First-principles data

crystal; space group; case; theory; CBM depth below vacuum [eV]
SnPt2O6; C2/m; two-dimensional (2D) nanosheet, 1 layer thick; HSE06+D3; 4.78
Zn5SSe3Te; R3m; (11-20) face, slab thickness = 4.0 Å; DFT (r2SCAN); 3.02
Rh2S3; Pbcn; (010) face, slab thickness = 6.0 Å; hybrid DFT (HSE06); 5.39
SnSSe; F-43m; (001) face, slab thickness = 10.6 Å; DFT (r2SCAN); 5.20